r²SCAN predicts that Mn4InAl in #65 has an average volume per atom of 13 Å³ per atom.
LDA gives Mo2VC2 in R-3m a ΔH_f of -0.3 eV per atom.
SCAN+rVV10 gives ZrAgAl2 in #123 an average DOS within approximately ±0.2 eV of the Fermi level of 0.368 states/eV per atom and a mean carrier speed at the Fermi energy of 6.108 10⁵ m/s.
rSCAN gives SrLa in P-6m2 an average DOS within approximately ±0.2 eV of the Fermi level of 1.650 states/eV per atom and a mean carrier speed at the Fermi energy of 2.295 10⁵ m/s.
HSE predicts that NbAl in #198 has an average DOS within approximately ±0.2 eV of the Fermi level of 0.649 states/eV per atom.
GGA-PBEsol predicts that MgSnSeO6 in #149 (remark: doubtful) has a hole effective mass (harmonic mean over directions) of 3.771 m_e.
HISS+SOC gives Pb3CdTe4 in #47 (ε_biax = +2% in the (001) plane) a calculated band-gap energy of 0.0 eV.
r²SCAN+D3(BJ)-ATM predicts that Hf3ON in R3m has an average DOS within approximately ±0.2 eV of the Fermi level of 0.347 states/eV per atom.
r²SCAN+SOC gives BaAuSn in #44 (remark: doubtful: it includes the strain energy of another functional's geometry) a ΔH_f of -0.8 eV per atom.
HSE gives PbZn3Hg2S5Se in #8 (remark: without LO-TO splitting) a top zone-centre optical mode of 330 1/cm.
r²SCAN+D3(BJ) gives SnPt2S2Te2Se2 in Cm a frequency of the highest optical mode at Γ in the computed cell of 296.5 1/cm and an energy of mixing ΔE_mix (reference states: SnPt2S2Se4 and SnPt2S2Te4, both in space group C2/m) of 9.839 meV atom⁻¹.
r²SCAN predicts that lithium hexahydridoplatinate(IV) in #225 has a calculated band-gap energy of 3.3 eV.
r²SCAN predicts that zinc germanium nitride in #166 (ε_biax = +2% in the (10-10) plane) has a calculated minimum vertical band gap of 1.157 eV. When unstrained ZnGeN2 (orthorhombic, Pna21) is measured, the band gap is 3.3 eV.
DD-r²SCANH gives NOClF4 in #108 (at p = 3 GPa) a calculated minimum vertical band gap of 5.716 eV.
r²SCAN gives PtCoO2 in R-3m (+2.25% shear strain between [0001] and [11-20]) an average DOS within approximately ±0.2 eV of the Fermi level of 0.119 states/eV per atom, a directionally averaged bare plasma frequency of 4.813 eV, a ρ_0λ averaged over transport directions of 22.32 10⁻¹⁶ Ω m², an energy relative to the unstrained structure of 1.391 meV atom⁻¹ and a stress in shear of 1.938 GPa.
r²SCAN gives BaMgPtO3 in #12 an average volume per atom of 15 Å³ per atom.
GGA-PBEsol gives GaAl2B2N5 in #44 an average volume per atom of 9 Å³ per atom.
GGA-PBEsol gives Li3Tl2Br5 in #12 (ε_biax = -0.5% in the (001) plane) a min. optical phonon freq. at Γ (imag. as negative) of 30.31 1/cm, a mean high-frequency relative permittivity of 4.177 and a directionally averaged long-wavelength refractive index of 2.044.
r²SCAN predicts that Ga3AlNAs3 in #25 has a calculated band-gap energy of 0.5 eV.
HSE gives MgYAuGa in #216 (under uniaxial strain of +2% in the [110] direction, other dimensions fixed) (remark: without LO-TO splitting) a top zone-centre optical mode of 211 1/cm.
MACE-MPA-0 (machine-learned potential) predicts that Ca2SnGeSe4 in P2/m (-2.25% biaxial strain in the (001) plane) has a min. optical phonon freq. at Γ (imag. as negative) of -36.46 1/cm.
r²SCAN gives Al4PAs3 in #38 a min. optical phonon freq. at Γ (imag. as negative) of 80.13 1/cm, a Tr(κ_L)/3 at 300 K of 59.46 W m-1 K-1 and an average κ_L at 300 K (isotopically pure) of 59.46 W m-1 K-1.
GGA-PBEsol predicts that RbKMgH4 in #107 has an ε_s of 8.
HSE gives TaNSe in #12 a min. optical phonon freq. at Γ (imag. as negative) of 14.07 1/cm.